DD-r2SCAN predicts that a defect pair of silicon-site titanium and the silicon vacancy (TiSi–VSi) in 4H-silicon carbide (on the hexagonal site of Si and the quasi-cubic site of Si, net spin 2 μB at charge -2 and 1 μB at charge -3) has a mass-weighted displacement ΔQ between the charge states (-2/-3) of 0.99 amu^½ Å and a largest displacement of an atom between the charge states (-2/-3) of 0.08 Å.
hybrid DFT (HSE06) predicts that As on Al's site near the interface of Al2O3 on cation-terminated In0.5Ga0.5As(001) (5.8 Å into the amorphous Al2O3 from interface 1, the upper cation-terminated (001) face of In0.5Ga0.5As against Al2O3, at a site bonded to 5 O) (remark: one site in one model; one charge is only metastable; this method missed its lab check; includes rebonding) has a mass-weighted displacement ΔQ between the charge states (+2/+1) of 10.8 amu^½ Å.